{"formula": "amorphous ternary oxide containing indium and zinc in a mole ratio of 2 to 1", "case": "In atom (neighbours O at 2.07, 2.13, 2.17, 2.29 and 2.31 Å; H at 1.87 Å; nearest metal Zn at 3.22 Å; 1.87 Å from the defect) at an O vacancy holding two H (charge 0; as two H on metals; the missing O was bonded to 4 In; nearest metals In at 1.9 Å, In at 2.1 Å, In at 2.4 Å, In at 2.6 Å and In at 3.4 Å)", "xc": "LAK ΔSCF on r2SCAN geometries", "remark": "not checked against measurements; a learned potential made the glass", "ΔBE(In 3d) relative to the In mean in the defect-free film [eV]": -0.46}
{"formula": "amorphous phase of In-Ga-Zn-O with 1:3:6 cation stoichiometry", "case": "H atom (of a hydroxyl; nearest O at 0.983 and 1.85 Å; its O has Zn at 1.98 Å (which has 4 O), Zn at 2.15 Å (5 O), In at 2.33 Å (6 O)) at interstitial H (charge +1; as a hydroxyl; nearest metals Zn at 2.4 Å, Zn at 2.4 Å, Zn at 2.5 Å, In at 2.8 Å and Ga at 2.8 Å)", "xc": "r²SCAN", "remark": "such values missed their lab check, which had only other elements; a learned potential made the glass; includes a lasting rearrangement of the glass", "²H quadrupolar coupling constant (C_Q) [MHz]": 0.238, "quadrupolar asymmetry parameter ηQ": 0.05}
{"formula": "solid Pt(C8H8NO)2 (C8H8NO has SMILES CC([O-])=Cc1ccccn1)", "case": "molecular crystal, space group P21/c, Z = 2 in the primitive cell, hypothetical structure based on the Pd analogue", "xc": "rev-vdW-DF2", "remark": "this method missed its lab check on differences between like compounds; melting and decomposition are ignored; this method overstates metal-organics' vapor pressures, on average over tenfold; this functional's sublimation energies depend on the pseudopotentials", "base-10 logarithm of the vapor pressure in Pa at 25 °C": -7.8, "base-10 logarithm of the vapor pressure in Pa at 175 °C": 0.8, "base-10 logarithm of the vapor pressure in Pa at 225 °C": 2.4, "base-10 logarithm of the vapor pressure in Pa at 275 °C": 3.8, "T_sub(P_vap = 1 Torr) [K]": 488}
{"formula": "ordered Hf0.5Zr0.5O2", "sg": "Pc, no. 7", "case": "F substituting for O adjacent to Y substituting for Zr, polar orthorhombic phase, Hf and Zr in alternate (001) planes, charge +1, spin 1/2, on the O site with 1 Hf and 2 Zr at a mean 2.11 Å, about C1 symmetry, nucleus: Y with 1 F at 2.20 Å and 6 O at 2.20 to 2.37 Å, part of the defect, 2.37 Å from the atom with the most spin", "xc": "DD-PBE0 on HSE06 geometries", "remark": "a lower, rearranged state exists", "integrated spin magnetization in the atom's Voronoi volume [electrons]": -0.002}